DFT results

Formula & System & Method & Remark & XPS chemical shift of Hf 4f7/2 from the substrate component [eV] \\
\hline
bare m-HfO2(001) surface & surface Hf atom (bonded to 5 O and H; 0.9 Å below the adsorbate-free surface's top heavy atom) beside reacted trisilylamine (split into H8NSi3 (on Hf and O) and H (on Hf)), at a coverage of 0.95/nm² & PBEsol ΔSCF on r2SCAN+rVV10 geometries & its lab check passed, but had no case like this; the surface is metastable, as it has a lower form; other products may be lower; less sure for a transition metal in a compound & -0.24 \\